Within r2SCAN+rVV10, the reaction Zn-O + HF → Zn-F + H-O of one molecule with one Zn-O bond in InGaZnO4 glass (at one 1.97 Å bond picked as typical, with the attacked Zn bonded to 5 O, and the leaving O to 1 Ga, 1 Zn and 1 In at angles of 99° and 126° to the bond, in the product) (remark: a learned potential made the glass; other bonds change too; the molecule falls apart with no barrier; the attacked bond doesn't fully break) is found to have a net Bader charge of the zinc atom under attack of 1.35 e, a QTAIM charge of the leaving O atom of -1.32 e, a partial charge (Bader) on the molecule's F of -0.80 e and a net Bader charge on the transferring H of 0.63 e.